DFT results

Within r2SCAN, scandium zirconium nitride (Sc2ZrN3) in Immm (-1.5% uniaxial deformation along [010]) is found to have an a-axis lattice constant of 3.212 Å, a b-axis length of 4.449 Å, a unit cell dimension c of 9.635 Å, a mass per unit volume of 5.383 g/cc, an avg. NN distance rNN of 2.224 Å and a minimum first-shell distance around N of 2.224 Å. Within rVV10, PtPdTe3S in P3m1 is found to have an a-axis lattice constant of 4.029 Å, a unit cell dimension c of 10.30 Å, a mass per unit volume of 8.213 g/cc and an avg. NN distance rNN of 2.684 Å. Sr2NbO4 in I4/mmm (at 5 GPa) was studied in r2SCAN, where its a-axis lattice constant equals 3.968 Å, its unit cell dimension c equals 12.55 Å, its mass per unit volume equals 5.584 g/cc, its avg. NN distance rNN equals 2.118 Å, its minimum first-shell distance around Sr equals 2.378 Å and its longest Sr–neighbour distance in the first coordination sphere equals 2.378 Å. When unstrained SiC (4H, P63mc) is measured, the density is 3.21 g/cm³. Within r2SCAN, SiC in Imm2 (-0.8% biaxial strain in the (100) plane) is found to have an a-axis lattice constant of 3.099 Å, a b-axis length of 9.313 Å, a unit cell dimension c of 4.464 Å, a mass per unit volume of 3.101 g/cc, an avg. NN distance rNN of 1.756 Å and a minimum first-shell distance around Si of 1.893 Å. yttrium scandium indium nitride (YScInN3) in Imm2 was studied in r2SCAN, where its a-axis lattice constant equals 3.327 Å, its b-axis length equals 4.728 Å, its unit cell dimension c equals 9.891 Å, its mass per unit volume equals 6.206 g/cc, its avg. NN distance rNN equals 2.303 Å and its minimum first-shell distance around Y equals 2.366 Å. Within PBEsol, GaAl2BN4 in I-4 ((001) biaxial strain, ε = -2%) is found to have an a-axis lattice constant of 4.149 Å, a unit cell dimension c of 8.544 Å, a mass per unit volume of 4.302 g/cc, an avg. NN distance rNN of 1.715 Å, a minimum first-shell distance around B of 1.607 Å and a longest B–neighbour distance in the first coordination sphere of 1.607 Å. In the lab, unstrained WSi2 (CrSi2 type (C40), P6222) shows a density of 10.12 g/cm³ (X-ray density). In the lab, unstrained WSi2 (CrSi2 type, hexagonal, P6222) shows a = 4.614, c = 6.414 Å (300 K). β-WSi2 (+0.5% uniaxial deformation along [1-100]) was studied in r2SCAN, where its a-axis lattice constant equals 4.597 Å, its unit cell dimension c equals 6.598 Å, its mass per unit volume equals 9.930 g/cc, its avg. NN distance rNN equals 2.561 Å, its minimum first-shell distance around Si equals 2.554 Å and its longest Si–neighbour distance in the first coordination sphere equals 2.683 Å. ordered In0.8Al0.2As0.6Sb0.4 in R3m was studied in r2SCAN, where its a-axis lattice constant equals 4.383 Å, its unit cell dimension c equals 53.98 Å, its mass per unit volume equals 5.294 g/cc, its avg. NN distance rNN equals 2.655 Å, its minimum first-shell distance around As equals 2.617 Å and its longest As–neighbour distance in the first coordination sphere equals 2.671 Å. Experimentally, Ni2In3 (P-3m1) has a = 4.39, c = 5.3 Å (δ', D5_13). Ni2In3 intermetallic in P-3m1 was studied in r2SCAN, where its a-axis lattice constant equals 4.380 Å, its unit cell dimension c equals 5.296 Å, its mass per unit volume equals 8.717 g/cc and its avg. NN distance rNN equals 2.623 Å. HfMoZrCN2 in Cmcm was studied in r2SCAN, where its a-axis lattice constant equals 4.528 Å, its b-axis length equals 13.57 Å, its unit cell dimension c equals 4.508 Å, its mass per unit volume equals 9.727 g/cc, its avg. NN distance rNN equals 2.213 Å and its minimum first-shell distance around N equals 2.224 Å. Within PBEsol, CoPt4Ni intermetallic in P4/mmm is found to have an a-axis lattice constant of 2.700 Å, a unit cell dimension c of 11.22 Å, a mass per unit volume of 18.24 g/cc, an avg. NN distance rNN of 2.599 Å, a minimum first-shell distance around Co of 2.605 Å and a longest Co–neighbour distance in the first coordination sphere of 2.700 Å. MoPt2Au2 in P-3m1 (+1% uniaxial strain along [1-100]) was studied in r2SCAN, where its a-axis lattice constant equals 2.827 Å, its unit cell dimension c equals 11.85 Å, its mass per unit volume equals 17.97 g/cc, its avg. NN distance rNN equals 2.750 Å, its minimum first-shell distance around Au equals 2.792 Å and its longest Au–neighbour distance in the first coordination sphere equals 3.033 Å. Within r2SCAN, gallium aluminum arsenide (Ga2AlAs3) in P3m1 is found to have an a-axis lattice constant of 4.011 Å, a unit cell dimension c of 9.820 Å, a mass per unit volume of 4.749 g/cc and an avg. NN distance rNN of 2.454 Å. ordered SrZn0.5Cd1.5AlSi in C2 was studied in r2SCAN, where its a-axis lattice constant equals 6.304 Å, its b-axis length equals 11.24 Å, its unit cell dimension c equals 6.301 Å, its mass per unit volume equals 5.117 g/cc, its avg. NN distance rNN equals 2.739 Å and its angle β between the conventional lattice vectors a and c equals 90.03 degrees. VW intermetallic in Fd-3m ((111) biaxial strain, ε = +1.5%) was studied in r2SCAN, where its a-axis lattice constant equals 6.182 Å, its mass per unit volume equals 13.21 g/cc, its avg. NN distance rNN equals 2.613 Å, its minimum first-shell distance around W equals 2.620 Å, its longest W–neighbour distance in the first coordination sphere equals 2.696 Å and its out-of-plane strain ε⊥ for the (111) orientation equals -1.683 %. Sn3Ge4C in P3m1 (+1% uniaxial deformation along [0001]) was studied in r2SCAN, where its a-axis lattice constant equals 4.042 Å, its unit cell dimension c equals 13.66 Å, its mass per unit volume equals 5.657 g/cc, its avg. NN distance rNN equals 2.392 Å, its minimum first-shell distance around C equals 2.020 Å and its longest C–neighbour distance in the first coordination sphere equals 2.020 Å. In experiments on unstrained Ti3Cu4 (tetragonal, I4/mmm), a = 3.13, c = 19.94 Å. Within r2SCAN, Ti3Cu4 intermetallic in I4/mmm (-0.5% uniaxial deformation along [001]) is found to have an a-axis lattice constant of 3.120 Å, a unit cell dimension c of 19.68 Å, a mass per unit volume of 6.898 g/cc, an avg. NN distance rNN of 2.574 Å, a minimum first-shell distance around Cu of 2.539 Å and a longest Cu–neighbour distance in the first coordination sphere of 3.120 Å. Within r2SCAN, LaYCN2O2 in P3m1 is found to have an a-axis lattice constant of 3.859 Å, a unit cell dimension c of 8.302 Å, a mass per unit volume of 4.651 g/cc and an avg. NN distance rNN of 1.832 Å. Within r2SCAN, HfSnO4 in I-4m2 is found to have an a-axis lattice constant of 3.959 Å, a unit cell dimension c of 10.58 Å, a mass per unit volume of 7.230 g/cc and an avg. NN distance rNN of 2.048 Å. Within r2SCAN+D3(BJ), Zr3SSe5 in P3m1 (+2% biaxial strain in the (0001) plane) is found to have an a-axis lattice constant of 3.844 Å, a unit cell dimension c of 18.18 Å, a mass per unit volume of 5.002 g/cc, an avg. NN distance rNN of 2.677 Å, a minimum first-shell distance around Zr of 2.586 Å and a longest Zr–neighbour distance in the first coordination sphere of 2.717 Å. ordered Cs0.5K1.5S in P-4m2 was studied in HSE06, where its a-axis lattice constant equals 5.403 Å, its unit cell dimension c equals 7.644 Å, its mass per unit volume equals 2.339 g/cc and its avg. NN distance rNN equals 3.288 Å. ordered Ge0.75Si0.25 in C2/m was studied in r2SCAN, where its a-axis lattice constant equals 13.15 Å, its b-axis length equals 3.966 Å, its unit cell dimension c equals 6.868 Å, its mass per unit volume equals 4.631 g/cc, its avg. NN distance rNN equals 2.402 Å and its angle β between the conventional lattice vectors a and c equals 100.0 degrees. sodium radium phosphide (Na4RaP2) in R-3m was studied in HSE06, where its a-axis lattice constant equals 4.911 Å, its unit cell dimension c equals 26.31 Å, its mass per unit volume equals 3.445 g/cc and its avg. NN distance rNN equals 2.974 Å. Within r2SCAN, In3NAs2 in Imm2 is found to have an a-axis lattice constant of 4.039 Å, a b-axis length of 12.26 Å, a unit cell dimension c of 5.677 Å, a mass per unit volume of 6.005 g/cc and an avg. NN distance rNN of 2.336 Å.